Compound; Case; Theory; Shortest Mg-Mg distance within the cluster [Å]; Shortest distance to a surface Si atom [Å]; Net Bader charge on the cluster [e]; Net Hirshfeld spin moment on the cluster [μB]; Adhesion energy against the free cluster frozen in this shape (positive if bound) [eV]
Mg_2 cluster on the bare buckled-dimer Si(100) surface in its p(2×2) cell; lowest heaped or upright form; r2SCAN+rVV10; 3.09; 2.64; 1.35; 0.0; 2.45